Simulation summary

B4C [Cm]; derived from r2SCAN and from diffusion Monte Carlo on cohesion (with LDA's fixed nodes); cohesive energy per volume by diffusion Monte Carlo 0.899 eV/Å³
beta-B2O3; derived from r2SCAN and from diffusion Monte Carlo on cohesion (with LDA's fixed nodes); cohesive energy per volume by diffusion Monte Carlo 0.900 eV/Å³
LiBe2BO4 [Pmn21]; derived from r2SCAN and from diffusion Monte Carlo on cohesion (with LDA's fixed nodes); cohesive energy per volume by diffusion Monte Carlo 0.862 eV/Å³
orthorhombic perovskite ScAlO3; derived from r2SCAN and from diffusion Monte Carlo on cohesion (with LDA's fixed nodes); cohesive energy per volume by diffusion Monte Carlo 0.735 eV/Å³